At the ωB97X-D3(BJ) level, the reactant complex of the gas-phase reaction Si(CH3)3(N(CH3)2) + Si(OH)(OSiH3)3 → Si(CH3)3(OSi(OSiH3)3) + HN(CH3)2 (singlet; second reactant: a molecular model of a lone silanol; surface modeled: silica) shows a H-N distance (bond that the reaction forms) of 1.73 Å and a H-N Mayer bond order (bond that the reaction forms) of 0.12.
At the ωB97X-D3(BJ) level, the HN(CH3)2 + cyclo-(OSiH2OSiH2) → CH3N(CH3)SiH2OSiH2OH transition state (gas phase) (singlet path; second reactant: a molecular model of a siloxane ring of two Si; surface modeled: silica) shows a H-N distance (breaking bond) of 1.06 Å, a H-N Mayer bond order (breaking bond) of 0.82, a Si-O distance (breaking bond) of 2.39 Å, a Si-O Mayer bond order (breaking bond) of 0.28, a H-O distance (forming bond) of 1.64 Å and a H-O Mayer bond order (forming bond) of 0.17.
According to ωB97X-D3(BJ), the gas-phase reaction WF6 + cyclo[NHSiH2NHSiH2] → W(cyclo[NSiH2NHSiH2])F5 + HF (second reactant: a molecular model of a silazane ring of two Si; surface modeled: silicon nitride) (remark: a structure keeps a stray imaginary mode) has a H-N distance (reacting bond in the second reactant) of 1.00 Å and a H-N Mayer bond order (reacting bond in the second reactant) of 0.96.
At the ωB97X-D3(BJ) level, the gas-phase reaction Al(CH3CH(CH3)O)(CH3)2 + cyclo[NHSiH2NHSiH2] → Al(cyclo[NSiH2NHSiH2])(CH3)2 + CH3CH(CH3)OH (second reactant: a molecular model of a silazane ring of two Si; surface modeled: silicon nitride) (remark: a structure keeps a stray imaginary mode) shows a H-N distance (reacting bond in the second reactant) of 1.00 Å and a H-N Mayer bond order (reacting bond in the second reactant) of 0.96.
At the ωB97X-D3(BJ) level, the reactant complex of the gas-phase protolysis Si(CH3)3(N(CH3)2) + HCl → SiCl(CH3)3 + HN(CH3)2 (spin singlet) shows a H-N distance (bond that the reaction forms) of 1.14 Å and a H-N Mayer bond order (bond that the reaction forms) of 0.60.
According to ωB97X-D3(BJ), an intermediate of the gas-phase reaction C6H5NH2 + SiCl(OSiH3)3 → HCl + Si(OSiH3)3(NHC6H5) (singlet, whose only reacting bonds are the old H-N and the new Si-N; second reactant: a molecular model of a chloride; surface modeled: silica) has a H-N distance (bond that the reaction breaks) of 1.10 Å, a H-N Mayer bond order (bond that the reaction breaks) of 0.69, a Si-Cl distance (bond that the reaction breaks) of 3.30 Å, a Si-Cl Mayer bond order (bond that the reaction breaks) of 0.14, a H-Cl distance (bond that the reaction forms) of 1.80 Å and a H-Cl Mayer bond order (bond that the reaction forms) of 0.38.
At the ωB97X-D3(BJ) level, the transition state of the gas-phase reaction NH3 + Si(OH)3(Si(OH)3) → SiH(OH)3 + Si(OH)3(NH2) (singlet path, step 1 of 2; second reactant: a molecular model of an oxygen vacancy, which is an Si-Si bond; surface modeled: silica) (remark: another of the model's groups binds in the highest saddle, which may lie too low) shows a H-N distance (bond that the reaction breaks) of 1.05 Å, a H-N Mayer bond order (bond that the reaction breaks) of 0.89, a Si-Si distance (bond that the reaction breaks) of 3.03 Å, a Si-Si Mayer bond order (bond that the reaction breaks) of 0.43, a H-Si distance (bond that the reaction forms) of 2.57 Å and a H-Si Mayer bond order (bond that the reaction forms) of 0.00.
At the ωB97X-D3(BJ) level, the product complex of the gas-phase reaction Si(CH3)3(N(CH3)2) + B(OH)(OSiH3)2 → Si(CH3)3(OB(OSiH3)2) + HN(CH3)2 (singlet; second reactant: a molecular model of boron's hydroxyl; surface modeled: silica) shows a H-N distance (bond that the reaction forms) of 1.02 Å and a H-N Mayer bond order (bond that the reaction forms) of 0.92.
At the ωB97X-D3(BJ) level, the reactant complex of the gas-phase protolysis Cu(iPr-amd) + HCOOH → Cu(HCOO) + HiPr-amd (singlet; HiPr-amd: N,N'-diisopropylacetamidine, iPr-amd: N,N'-diisopropylacetamidinate) shows a H-N distance (bond that the reaction forms) of 3.52 Å and a H-N Mayer bond order (bond that the reaction forms) of 0.00.
According to ωB97X-D3(BJ), the reactant complex of the gas-phase reaction Zr(N(CH3)2)4 + cyclo[NHSiH2NHSiH2] → Zr(cyclo[NSiH2NHSiH2])(N(CH3)2)3 + HN(CH3)2 (singlet; second reactant: a molecular model of a silazane ring of two Si; surface modeled: silicon nitride) has a H-N distance (bond that the reaction forms) of 2.72 Å and a H-N Mayer bond order (bond that the reaction forms) of 0.00.
According to ωB97X-D3(BJ), the transition structure for MoO(NH2)(OH)Cl2 formation by gas-phase addition of NH3 to MoO2Cl2 (singlet reaction channel) has a H-N distance (breaking bond) of 1.42 Å, a H-N Mayer bond order (breaking bond) of 0.30, a Mo-N distance (forming bond) of 2.15 Å, a Mo-N Mayer bond order (forming bond) of 0.81, a H-O distance (forming bond) of 1.12 Å and a H-O Mayer bond order (forming bond) of 0.61.
At the ωB97X-D3(BJ) level, the product complex of the gas-phase reaction Ti(N(CH3)2)4 + cyclo[NHSiH2NHSiH2] → Ti(cyclo[NSiH2NHSiH2])(N(CH3)2)3 + HN(CH3)2 (singlet; second reactant: a molecular model of a silazane ring of two Si; surface modeled: silicon nitride) shows a H-N distance (bond that the reaction forms) of 1.02 Å and a H-N Mayer bond order (bond that the reaction forms) of 0.91.
According to ωB97X-D3(BJ), the reactant complex of the gas-phase reaction Hf(N(CH3)2)4 + Si(OH)(NH2)3 → Hf(OSi(NH2)3)(N(CH3)2)3 + HN(CH3)2 (singlet; second reactant: a molecular model of a silanol on nitride; surface modeled: silicon nitride) has a H-N distance (bond that the reaction forms) of 1.81 Å and a H-N Mayer bond order (bond that the reaction forms) of 0.08.
According to ωB97X-D3(BJ), the gas-phase reaction HN(CH3)2 + Si(NH2)4 → NH3 + Si(NH2)3(N(CH3)2) (second reactant: a molecular model of an amino group; surface modeled: silicon nitride) has a H-N distance (reacting bond in the first reactant) of 1.01 Å, a H-N Mayer bond order (reacting bond in the first reactant) of 0.98, a Si-N distance (reacting bond in the second reactant) of 1.72 Å, a Si-N Mayer bond order (reacting bond in the second reactant) of 1.18 and a Hirshfeld charge on the Si in the second reactant of 0.46 e.
At the ωB97X-D3(BJ) level, the gas-phase reaction C6H5NH2 + cyclo[CH2SiH2CH2SiH2] → C6H5NHSiH2CH2SiH2CH3 (second reactant: a molecular model of a carbosilane ring of two Si; surface modeled: a low-k organosilicate) shows a H-N distance (broken bond, in the product) of 4.53 Å, a H-N Mayer bond order (broken bond, in the product) of 0.00, a H-C distance (new bond in the product) of 1.10 Å, a H-C Mayer bond order (new bond in the product) of 0.94, a Si-N distance (new bond in the product) of 1.74 Å and a Si-N Mayer bond order (new bond in the product) of 1.05.
According to ωB97X-D3(BJ), the gas-phase addition MoO2F2 + N2H4 → MoO(NH2NH)(OH)F2 has a H-N distance (broken bond, in the product) of 3.32 Å, a H-N Mayer bond order (broken bond, in the product) of 0.00, a Mo-N distance (new bond in the product) of 1.97 Å, a Mo-N Mayer bond order (new bond in the product) of 1.54, a H-O distance (new bond in the product) of 0.97 Å and a H-O Mayer bond order (new bond in the product) of 0.94.
According to ωB97X-D3(BJ), the gas-phase reaction HN(CH3)2 + cyclo[OSiH2OSiH2OSiH2OSiH2] → CH3N(CH3)SiH2OSiH2OSiH2OSiH2OH (second reactant: a molecular model of a siloxane ring of four Si; surface modeled: silica) has a H-N distance (reacting bond in the first reactant) of 1.01 Å, a H-N Mayer bond order (reacting bond in the first reactant) of 0.98, a Si-O distance (reacting bond in the second reactant) of 1.63 Å, a Si-O Mayer bond order (reacting bond in the second reactant) of 1.12 and a Hirshfeld charge on the Si at the reaction site in the second reactant of 0.5 e.
At the ωB97X-D3(BJ) level, the product complex of the gas-phase protolysis Nb((CH3)3CN)(N(CH3)2)3 + HCl → Nb((CH3)3CN)(N(CH3)2)2Cl + HN(CH3)2 (spin singlet) shows a H-N distance (bond that the reaction forms) of 1.02 Å and a H-N Mayer bond order (bond that the reaction forms) of 0.94.
According to ωB97X-D3(BJ), the reactant complex of the gas-phase protolysis Cu(Me-amd) + HCOOH → Cu(HCOO) + HMe-amd (singlet; HMe-amd: N,N'-dimethylacetamidine, Me-amd: N,N'-dimethylacetamidinate) has a H-N distance (bond that the reaction forms) of 3.66 Å and a H-N Mayer bond order (bond that the reaction forms) of 0.00.
According to ωB97X-D3(BJ), the product complex of the gas-phase reaction Si(CH3)2(N(CH3)2)2 + HOSiH2OSiH2OH → Si(CH3)2(N(CH3)2)(OSiH2OSiH2OH) + HN(CH3)2 (singlet; second reactant: a molecular model of a pair of neighbouring silanols; surface modeled: silica) has a H-N distance (bond that the reaction forms) of 1.02 Å and a H-N Mayer bond order (bond that the reaction forms) of 0.93.
At the ωB97X-D3(BJ) level, the gas-phase reaction Ru(C2H5)Cp(CO) + Si(NH2)4 → RuH(NHSi(NH2)3)(C2H5)Cp(CO) (second reactant: a molecular model of an amino group; surface modeled: silicon nitride) (remark: a species has a lower, rearranged form) shows a H-N distance (broken bond, in the product) of 3.30 Å, a H-N Mayer bond order (broken bond, in the product) of 0.00, a Ru-H distance (new bond in the product) of 1.56 Å, a Ru-H Mayer bond order (new bond in the product) of 0.75, a Ru-N distance (new bond in the product) of 2.07 Å and a Ru-N Mayer bond order (new bond in the product) of 0.71.
According to ωB97X-D3(BJ), the reactant complex of the gas-phase reaction Si(CH3)3(NHSi(CH3)3) + Si(NH2)(OSiH3)3 → Si(CH3)3(NHSi(OSiH3)3) + Si(CH3)3(NH2) (singlet; second reactant: a molecular model of an amino group on oxide; surface modeled: silicon oxynitride) has a H-N distance (bond that the reaction forms) of 2.22 Å and a H-N Mayer bond order (bond that the reaction forms) of 0.04.
According to ωB97X-D3(BJ), the addition reaction MoO2Cl2 + N2H4 → MoO(NH2NH)(OH)Cl2 in the gas phase has a H-N distance (broken bond, in the product) of 3.30 Å, a H-N Mayer bond order (broken bond, in the product) of 0.00, a Mo-N distance (new bond in the product) of 1.97 Å, a Mo-N Mayer bond order (new bond in the product) of 1.55, a H-O distance (new bond in the product) of 0.97 Å and a H-O Mayer bond order (new bond in the product) of 0.94.
At the ωB97X-D3(BJ) level, the transition state of the gas-phase protolysis Si(CH3)3(N(CH3)2) + N2H4 → Si(CH3)3(NHNH2) + HN(CH3)2 (singlet reaction channel) shows a H-N distance (forming bond) of 1.19 Å and a H-N Mayer bond order (forming bond) of 0.56.